| Compound | System | Functional | Remark | Lattice constant a [Å] | Lattice constant b [Å] | Lattice constant c [Å] | Volume per formula unit [Å³] | Largest deviation of a cell angle from 90° [degrees] |
|---|---|---|---|---|---|---|---|---|
| CaO:Be (rock salt, 1 Be_Ca in 16 f.u.) | fully relaxed, R3m, pseudocubic setting, a ≤ b ≤ c | r²SCAN+rVV10 | not checked against measurements | 4.760 | 4.760 | 4.760 | 26.96 | 0.6 |